ScGaZnO4 in R3m, -0.75% biaxial strain in the (0001) plane
functional: DFT-PBEsol
cell volume per atom: 11 Å³/atom

GaAl₂As₃ in P3m1, No. 156, +2.4% equibiaxial strain in (112̄0), other strain components zero
functional: PBEsol+D3
calculated E_gap: 0.8 eV

TiRu3B in Pm-3m
functional: SevenNet-0 (machine-learned potential)
remark: without LO-TO splitting
maximum zone-center phonon frequency (no LO-TO splitting): 516 1/cm

CrZrCN in R3m
functional: DFT-r2SCAN
remark: not the ground state
total magnetic moment per atom: 0.7 μB/atom

La₆N₂O₂Se₃S in Cm, No. 8
functional: SevenNet-0 (machine-learned potential)
arithmetic mean of the Voigt and Reuss shear moduli: 27.83 GPa
aggregate Young's modulus Y (VRH): 70.94 GPa
largest normal-mode wavenumber at the simulation cell's Brillouin-zone center: 466.9 1/cm
La₃NOS₂–La₃NOSe₂ mixing energy (C2/m endmembers as reference): 7.760 meV atom⁻¹
ν_H: 0.275
polycrystalline longitudinal elastic wave velocity v_l: 3.952 km/s

SnTe2 in P63/mmc, on the lattice of TiTe2
functional: r2SCAN+rVV10
⟨d_NN⟩: 3.005 Å
avg. NN distance at the Sn site (6 neighbors): 3.005 Å

Ga₅AlN₆ in P31m, No. 157
functional: DFT-PBEsol
lowest zone-centre optic mode frequency (negative when imaginary): 144.3 1/cm
Tr(κ_L)/3 at 300 K: 127.5 W/m-K
κ_ph(300 K) perpendicular to the c axis: 127.9 W/m-K
c-axis lattice thermal conductivity at 300 K: 126.7 W/m-K
lattice thermal conductivity (κ_xx + κ_yy + κ_zz)/3 at 300 K with one isotope per element: 138.1 W/m-K

Mg3Au2In in P4/mmm
functional: DFT-r2SCAN
cell volume per atom: 19 Å³/atom

AuAl₄Si in P4/mmm, No. 123
functional: DFT-r2SCAN
density of states N(E) averaged over approximately E_F ± 0.2 eV: 0.230 states/eV per atom

PtAu₂Zn₃ in P4/mmm, No. 123
functional: DFT-PBEsol
density of states N(E) averaged over approximately E_F ± 0.2 eV: 0.291 states/eV per atom

CuCdAlS₃ in Cm, No. 8
functional: DD-r2SCANH+SOC
calculated E_gap: 2.3 eV

Ga₃Al₂AsSb₄ in Imm2, No. 44, +1.5% axial strain along [010] at fixed cross-section
functional: GW (G0W0@HSE06)
calculated E_gap: 1.0 eV

D03 Fe₃Ge, -1.2% uniaxial strain parallel to [111]
functional: DFT-HSE06
remark: without LO-TO splitting
maximum zone-center phonon frequency (no LO-TO splitting): 283 1/cm

half-Heusler MgPtSb in F4̄3m, No. 216
functional: r2SCAN-L
density of states N(E) averaged over approximately E_F ± 0.4 eV: 0.432 states/eV per atom

Sr₂Al₃GaS₄Se₄ in Pm, No. 6
functional: DFT-PBEsol
compression modulus: 37 GPa

Al₅PBi₂Sb₂ in R3m, No. 160
functional: MS-B86bl
remark: doubtful: the gap is so narrow that the bands may be inverted
reciprocal of the direction-averaged inverse hole effective mass: 0.129 m0